First-principles data

Q: What does DFT (LDA) give for MgOBr (C2/m)?
A: The mean atomic volume is 16.5 Å³/atom.

Task: estimate the DFT (r2SCAN) result for Zn2TiSi (P4/mmm) (+2% biaxial strain in the (001) plane, other dimensions held).
Answer: DOS within ~0.2 eV of EF 0.286 states/eV per atom, average Fermi velocity 6.508 10⁵ m/s, total energy per atom referenced to zero strain 10.79 meV atom⁻¹ and average in-plane stress (σxx + σyy)/2 (tensile > 0) 5.821 GPa

Q: What does hybrid DFT (HSE06) give for GaAlSe5 (I-4) (at 0.5 GPa)?
A: The calculated direct gap Eg,dir is 2.488 eV.

Task: estimate the DFT (r2SCAN) result for SnCaAu2Se2Te2 (C2) (remark: doubtful: the cells may differ in a second way, such as a distortion that only some of them made, so their differences needn't come from the stated change).
Answer: E_form -0.61 eV atom⁻¹

Task: estimate the PET-OMat-S (machine-learned potential) result for LaAu2Al (R-3m) (remark: doubtful: it relaxed to a cell whose proportions differ from the given one's by over 8%).
Answer: arithmetic mean of the Voigt and Reuss shear moduli 22.80 GPa, Hill-averaged Young's modulus 62.60 GPa, c11 127.3 GPa, c12 63.95 GPa, c13 68.69 GPa and c33 90.47 GPa

Task: estimate the DFT (r2SCAN) result for BeCuAuSiSe4 (I-4).
Answer: electron effective mass m* 0.13 mₑ

Q: What does DFT-PBEsol give for CsNaMg2P2 (P4mm)?
A: The c13 is 13.11 GPa, the c33 is 26.97 GPa, the c44 is 6.23 GPa, the Poisson's ratio νH in the Hill approximation is 0.261, the polycrystalline longitudinal sound velocity is 3.872 km s⁻¹ and the vt (polycrystal) is 2.202 km s⁻¹.

Task: estimate the DFT-PBEsol result for PtSrTeO6 (P312) (-4.5% biaxial strain in the (0001) plane).
Answer: static εr 8.9